{"formula": "zinc blende AlN with B on 4.17% of the cation sites and Lu on 4.17% of the cation sites", "case": "stress-free, one quasi-random Al44B2Lu2N48 cell", "xc": "r²SCAN+rVV10", "mean Bader net atomic charge on aluminum [e]": 2.49, "mean Bader net atomic charge on lutetium [e]": 1.90, "mean Bader net atomic charge on boron [e]": 2.15, "mean Bader net atomic charge on nitrogen [e]": -2.45}
{"formula": "rock salt Al0.67Sc0.33N with C on 2.08% of the anion sites and O on 2.08% of the anion sites", "case": "stress-free, one quasi-random Al32Sc16CN46O cell", "xc": "r²SCAN+rVV10", "mean Bader net atomic charge on aluminum [e]": 2.52, "mean Bader net atomic charge on scandium [e]": 1.89, "mean Bader net atomic charge on nitrogen [e]": -2.32, "mean Bader net atomic charge on oxygen [e]": -1.54, "mean Bader net atomic charge on carbon [e]": -2.82}